First-principles data

At the HSE06 level, the C$_{B}$–Mg$_{B}$ pair in c-BN (charge -1, spin 1/2, about C1 symmetry, nucleus: B with 4 N at 1.54 to 1.59 Å, 2.55 Å from the atom with the most spin) (remark: this charge is never the stable one) shows an e²qQ/h for ¹¹B of 0.30 MHz, a nuclear quadrupole coupling asymmetry η of 0.58, an atomic spin population (Voronoi partitioning) of 0.017 electrons, a s-projected spin magnetization within the atom's PAW sphere of 0.002 electrons and a PAW-sphere p spin population of the atom of 0.009 electrons.